HSE06 hybrid DFT run on Mn₂Cs₃GeCl₉ in P6₃/mmc finished: calculated band gap = 3.89 eV
r²SCAN+rVV10 run on Ta₂InS₄ in P3m1 finished: calculated band gap = 0.00 eV
GGA-PBEsol run on VPtAl in F-43m finished: calculated band gap = 0.00 eV
r2SCAN meta-GGA run on Li15Cu8Sn6 in R-3m finished: calculated band gap = 0.00 eV
HSE06 hybrid DFT run on IrSbSe in Pca2₁ finished: calculated band gap = 1.55 eV
r2SCAN meta-GGA run on RuNaAs in P4/nmm finished: calculated band gap = 0.00 eV
HSE06 hybrid DFT run on NaK₂Cl₃ in P3̄m1 finished: calculated band gap = 6.52 eV
GW (G₀W₀@r²SCAN) run on SbI₃ in Cc, start: r²SCAN finished: calculated band gap = 2.50 eV [observed: SbI3 (R-3): band gap = 2.2 eV]
rev-vdW-DF2 run on YSbTe in P4/nmm finished: calculated band gap = 0.00 eV
r2SCAN meta-GGA run on Sc₂Hg₄O₅ in C2/m finished: calculated band gap = 1.53 eV
HSE06 hybrid DFT run on TeCl₆ in R3̄ finished: calculated band gap = 2.22 eV
GGA-PBE run on CaPtSn in F-43m finished: calculated band gap = 0.00 eV